ordered In₀.₂₅Al₀.₇₅P in P-43m, carbon at an interstitial site (Cᵢ), ordered phase of the alloy / DD-RSH-CAM (remark: a lower state may be missing; a charge may not be stable; this method missed its lab check) / maximum stable charge state: 2 e / lower end of the stable charge-state range: -2 e
YAG (Y3Al5O12) in Ia-3d, interstitial Cl / DD-RSH-CAM (remark: a lower state may be missing; a further charge may be stable; the carriers may be the host's own; a charge may not be stable; this method missed its lab check) / maximum stable charge state: 5 e
sphalerite (ZnS), phosphorus at an interstitial site (Pᵢ) / r2SCAN with HSE06 band edges (remark: a lower state may be missing; a further charge may be stable) / maximum stable charge state: 3 e / lower end of the stable charge-state range: -1 e
ordered Ga₀.₈₇₅Al₀.₁₂₅As in F-43m, chromium at an interstitial site (Crᵢ), ordered phase of the alloy / r2SCAN with HSE06 band edges (remark: a lower state may be missing; a further charge may be stable) / maximum stable charge state: 1 e / lower end of the stable charge-state range: 0.00 e
3R-MoS₂, manganese at an interstitial site (Mnᵢ) / HSE (remark: a lower state may be missing; this method missed its lab check) / maximum stable charge state: 2 e / lower end of the stable charge-state range: 0.00 e
galena (PbS), substitutional arsenic on the sulfur site (AsS) / DD-RSH-CAM (remark: this method missed its lab check) / maximum stable charge state: 0.00 e / lower end of the stable charge-state range: -1 e
α-TeO₂, substitutional lithium on the tellurium site (LiTe) / r2SCAN with HSE06 band edges (remark: a further charge may be stable) / maximum stable charge state: -1 e / lower end of the stable charge-state range: -3 e
rutile GeO2 in P42/mnm, Fe on Ge's site / DD-RSH-CAM (remark: a further charge may be stable; this method missed its lab check) / maximum stable charge state: 1 e / lower end of the stable charge-state range: -1 e
ordered Ga₀.₅Al₀.₅Sb in P-4m2, substitutional magnesium on the aluminum site (MgAl), ordered phase of the alloy / DD-RSH-CAM (remark: this method missed its lab check) / maximum stable charge state: 0.00 e / lower end of the stable charge-state range: -1 e
MgAl2O4 spinel in Fd-3m, Pb on Al's site / DD-RSH-CAM (remark: a further charge may be stable; this method missed its lab check) / maximum stable charge state: 1 e / lower end of the stable charge-state range: -3 e
anatase TiO₂, substitutional yttrium on the titanium site (YTi) / DD-RSH-CAM (remark: a further charge may be stable; this method missed its lab check) / maximum stable charge state: 2 e / lower end of the stable charge-state range: -1 e
ordered Ga₀.₇₅Al₀.₂₅P in P-43m, substitutional zinc on the gallium site (ZnGa), ordered phase of the alloy / DD-RSH-CAM (remark: this method missed its lab check) / maximum stable charge state: 0.00 e / lower end of the stable charge-state range: -1 e